DFT results

optPBE-vdW run on Pt-Cu-In compound Pt2CuIn (space group Cmmm, No. 65) finished: energy of formation = -0.28 eV per atom